At the LAK on r2SCAN geometries level, an O atom (bonded to 3 Ga; 3.20 Å from the defect) at an O vacancy with one H 2.4 Å away (charge -1; as H on metal; the missing O was bonded to 2 Ga and 1 Zn; the metals nearest to the vacant site are Ga at 1.5 Å, Zn at 1.7 Å, Ga at 2.1 Å, Ga at 2.6 Å and Ga at 2.9 Å) in non-crystalline Ga-Zn oxide of metal composition Ga:Zn = 5:1 (remark: such values missed their lab check; a learned potential made the glass; metals trap two of the electrons; the sign means little, as η is near 1) shows a quadrupole coupling C_Q of ¹⁷O of 4.23 MHz.

According to LAK on r2SCAN geometries, an O atom (bonded to 2 In and 1 Zn; 2.68 Å from the defect) at interstitial H (charge -1; as a hydroxyl; nearest metals Zn at 2.3 Å, In at 2.4 Å, Zn at 2.5 Å, Zn at 2.6 Å and In at 3.1 Å) in non-crystalline In-Zn oxide of metal composition In:Zn = 1:2 (remark: such values missed their lab check; a learned potential made the glass; it may ionize in a larger cell; metals trap two of the electrons, and in HSE06 such forms are almost never as stable as charge +1; includes a lasting rearrangement of the glass) has a quadrupole coupling C_Q of ¹⁷O of 2.98 MHz.

According to HSE06 on r2SCAN geometries, an O atom (bonded to 3 In and 1 Ga at 1.83 to 2.48 Å) in amorphous In-Ga-Zn oxide (In:Ga:Zn = 1:4:1) (defect-free, quenched sample 4) (remark: such values missed their lab check; a learned potential made the glass) has a quadrupole coupling C_Q of ¹⁷O of -2.65 MHz.

At the r²SCAN level, an O atom (bonded to 2 Ga and 2 Zn; 2.70 Å from the defect) at an O vacancy holding one H (charge -1; as H on metal; the missing O was bonded to 2 Ga and 1 Zn; nearest metals Ga at 1.2 Å, Ga at 1.8 Å, Zn at 2.1 Å, Ga at 3.4 Å and Ga at 3.7 Å) in non-crystalline Ga-Zn oxide of metal composition Ga:Zn = 1:1 (remark: such values missed their lab check; a learned potential made the glass; metals trap two of the electrons) shows a quadrupole coupling C_Q of ¹⁷O of 2.92 MHz and a field-gradient asymmetry η of 0.45.

At the LAK on r2SCAN geometries level, an O atom (bonded to 3 In and 1 Zn; 2.75 Å from the defect) at an O vacancy with one H 3.8 Å away (charge -1; as H on metal; the missing O was bonded to 3 In and 1 Zn; the metals nearest to the vacant site are Zn at 1.8 Å, In at 1.8 Å, In at 2.2 Å, Zn at 2.9 Å and In at 3.2 Å) in amorphous In-Zn oxide (In:Zn = 2:1) (remark: such values missed their lab check; a learned potential made the glass; it may ionize in a larger cell; metals trap two of the electrons, and in HSE06 such forms are almost never as stable as charge +1) shows a quadrupole coupling C_Q of ¹⁷O of -1.75 MHz.

According to HSE06 on r2SCAN geometries, an O atom (bonded to 2 Ga and 1 Zn at 1.83 to 2.00 Å) in non-crystalline Ga-Zn oxide of metal composition Ga:Zn = 2:1 (pristine, quenched model 5) (remark: such values missed their lab check; a learned potential made the glass) has a quadrupole coupling C_Q of ¹⁷O of 5.27 MHz.

At the LAK on r2SCAN geometries level, an O atom (bonded to 1 In and 2 Ga; 2.19 Å from the defect) at interstitial H (charge +1; as a hydroxyl; nearest metals Ga at 2.5 Å, In at 2.6 Å, Ga at 2.6 Å, In at 2.6 Å and Ga at 2.7 Å) in non-crystalline In-Ga oxide of metal composition In:Ga = 1:5 (remark: such values missed their lab check; a learned potential made the glass) shows a quadrupole coupling C_Q of ¹⁷O of 4.67 MHz.

According to r²SCAN, an O atom (bonded to 1 Ga and 2 Zn; 3.19 Å from the defect) at an O vacancy (charge +2; the missing O was bonded to 2 In and 2 Zn; nearest metals In at 2.4 Å, In at 2.4 Å, Zn at 2.6 Å, Zn at 3.4 Å and Zn at 3.5 Å) in amorphous 2:1:3 indium-gallium-zinc oxide (remark: such values missed their lab check; a learned potential made the glass) has a quadrupole coupling C_Q of ¹⁷O of 2.03 MHz and a field-gradient asymmetry η of 0.76.

According to r²SCAN, an O atom (bonded to 1 In, 1 Ga and 2 Zn at 1.89 to 2.13 Å) in amorphous 3:2:1 indium-gallium-zinc oxide (pristine, quenched model 8) (remark: such values missed their lab check; a learned potential made the glass) has a quadrupole coupling C_Q of ¹⁷O of 2.57 MHz and a field-gradient asymmetry η of 0.66.

According to HSE06 on r2SCAN geometries, an O atom (bonded to 2 In and 1 Ga; 3.69 Å from the defect) at interstitial H (charge -1; as a hydroxyl; nearest metals Ga at 2.5 Å, In at 2.7 Å, In at 2.8 Å, In at 3.0 Å and In at 3.1 Å) in non-crystalline In-Ga oxide of metal composition In:Ga = 2:1 (remark: such values missed their lab check; a learned potential made the glass; it may ionize in a larger cell; metals trap two of the electrons, and in HSE06 such forms are almost never as stable as charge +1; includes a lasting rearrangement of the glass) has a quadrupole coupling C_Q of ¹⁷O of 4.44 MHz.

At the r²SCAN level, an O atom (bonded to 2 In and 1 Ga; 3.24 Å from the defect) at an O vacancy holding one H (charge +1; as H on metal; the missing O was bonded to 1 In and 2 Ga; nearest metals Ga at 1.6 Å, In at 2.2 Å, Ga at 2.8 Å, In at 3.4 Å and Ga at 3.6 Å) in non-crystalline In-Ga oxide of metal composition In:Ga = 1:1 (remark: such values missed their lab check; a learned potential made the glass; includes a lasting rearrangement of the glass) shows a quadrupole coupling C_Q of ¹⁷O of 6.37 MHz and a field-gradient asymmetry η of 0.47.

At the HSE06 on r2SCAN geometries level, an O atom (bonded to 3 In and 1 Zn at 2.09 to 2.32 Å) in amorphous In-Zn oxide (In:Zn = 5:1) (defect-free, quenched sample 5) (remark: such values missed their lab check; a learned potential made the glass) shows a quadrupole coupling C_Q of ¹⁷O of 1.80 MHz.

According to r²SCAN, an O atom (bonded to 3 In and 1 Zn; 2.93 Å from the defect) at an O vacancy (charge 0; the missing O was bonded to 1 In and 2 Ga; nearest metals In at 1.3 Å, Ga at 1.8 Å, Ga at 2.4 Å, In at 3.3 Å and Zn at 3.5 Å) in amorphous 2:3:1 indium-gallium-zinc oxide (remark: such values missed their lab check; a learned potential made the glass) has a quadrupole coupling C_Q of ¹⁷O of -2.89 MHz and a field-gradient asymmetry η of 0.47.

According to r²SCAN, an O atom (bonded to 1 In, 1 Ga and 2 Zn; 3.72 Å from the defect) at an O vacancy holding one H (charge -1; as H on metal; the missing O was bonded to 1 Ga and 2 Zn; nearest metals Zn at 1.2 Å, Zn at 1.8 Å, Ga at 1.9 Å, Zn at 3.3 Å and Ga at 3.8 Å) in a-InGaZnO4 at a low density of 5.53 g/cm³ (remark: such values missed their lab check; a learned potential made the glass; it may ionize in a larger cell; metals trap two of the electrons, and in HSE06 such forms are almost never as stable as charge +1) has a quadrupole coupling C_Q of ¹⁷O of -3.05 MHz and a field-gradient asymmetry η of 0.61.

According to HSE06 on r2SCAN geometries, an O atom (bonded to 2 In and 1 Ga; 3.76 Å from the defect) at interstitial H (charge -1; as H on metal; nearest metals Ga at 1.8 Å, In at 2.1 Å, In at 2.4 Å, In at 3.3 Å and Ga at 3.5 Å) in non-crystalline In-Ga oxide of metal composition In:Ga = 1:2 (remark: such values missed their lab check; a learned potential made the glass; usually not the lowest form at this charge; includes a lasting rearrangement of the glass) has a quadrupole coupling C_Q of ¹⁷O of 5.39 MHz.

At the HSE06 on r2SCAN geometries level, an O atom (bonded to 2 In and 1 Ga; 3.74 Å from the defect) at an O vacancy (charge 0; the missing O was bonded to 2 In, 1 Ga and 1 Zn; nearest metals Zn at 1.7 Å, Ga at 2.0 Å, In at 2.4 Å, In at 2.6 Å and Ga at 3.2 Å) in amorphous 4:1:1 indium-gallium-zinc oxide (remark: such values missed their lab check; a learned potential made the glass) shows a quadrupole coupling C_Q of ¹⁷O of 3.76 MHz.

According to HSE06 on r2SCAN geometries, an O atom (bonded to 2 In and 1 Ga at 1.98 to 2.14 Å) in amorphous 3:1:1 indium-gallium-zinc oxide (pristine, quenched model 5) (remark: such values missed their lab check; a learned potential made the glass) has a quadrupole coupling C_Q of ¹⁷O of 5.80 MHz.